## m-ZrO2(-111) (bare, then O exchanged for 2 Br, 5.3/nm²), recoil ejection of ZrBr2 from the surface, centre-of-mass kick of 12.04 eV on ZrBr2 along the outward normal, anchored by 2 Zr-O and 2 Zr-Br bonds, Zr 1.93 Å under the highest atom, 1.33 nm² cell, 0 K, one trajectory, fragment defined as the kicked atoms plus attached ligands, excluding any that came off
r2SCAN molecular dynamics results
remark: may be off, as the trajectory didn't conserve energy well
rise of the departing fragment at 167.42 fs: 3.53 Å
rise of the departing fragment at 202.58 fs: 4.01 Å
rise of the departing fragment at 245.78 fs: 4.53 Å
rise of the departing fragment at 292.1 fs: 5.02 Å

## Cl-covered monoclinic HfO2(-111) with 2.3 terminal (on-top) and 6.9 bridging Cl per nm², recoil ejection of HfCl from the surface, centre-of-mass kick of 22.82 eV on HfCl along the outward normal, anchored by 5 Hf-O and 1 Hf-Cl bonds, Hf 2.30 Å under the highest atom, 1.31 nm² cell, 0 K, one trajectory, fragment defined as the kicked atoms plus attached ligands, excluding any that came off
r2SCAN molecular dynamics results
rise of the departing fragment at 109.73 fs: 3.52 Å
rise of the departing fragment at 139.9 fs: 4.02 Å
rise of the departing fragment at 172.9 fs: 4.52 Å
rise of the departing fragment at 211.9 fs: 5.03 Å
rise of the departing fragment at 259.9 fs: 5.52 Å
rise of the departing fragment at 307.9 fs: 6.02 Å

## α-quartz SiO2(0001), bare surface closed by siloxane (Si–O–Si) bridges, with HF added at 3.5 per nm², recoil ejection of SiF(OH) from the surface, outward-normal kick to SiF(OH) (2× Si-O surface bonds, Si at −2.08 Å relative to the highest atom), 1.44 nm² cell area, 0 K, one trajectory, 19.79 eV recoil, fragment comprising the kicked atoms and ligands that remained bound to them, less any that dissociated
r2SCAN molecular dynamics results
rise of the departing fragment at 7.01 fs: 0.53 Å
rise of the departing fragment at 14.2 fs: 1.01 Å
rise of the departing fragment at 23.18 fs: 1.50 Å
rise of the departing fragment at 35.92 fs: 2.02 Å
rise of the departing fragment at 66.17 fs: 2.51 Å
rise of the departing fragment at 119.6 fs: 3.01 Å

## β-Si3N4(0001) with 6.0 NH2 and 6.0 NH per nm², then modified (NH2 replaced by Cl: 0.7 per nm²), recoil ejection of SiCl from the surface, outward-normal kick to SiCl (3× Si-N surface bonds, Si at −2.30 Å relative to the highest atom), 1.50 nm² cell area, 0 K, one trajectory, 37.37 eV recoil, fragment comprising the kicked atoms and ligands that remained bound to them, less any that dissociated
r2SCAN molecular dynamics results
rise of the departing fragment at 39.71 fs: 3.53 Å
rise of the departing fragment at 46.35 fs: 4.02 Å
rise of the departing fragment at 54.13 fs: 4.56 Å
rise of the departing fragment at 96.87 fs: 5.04 Å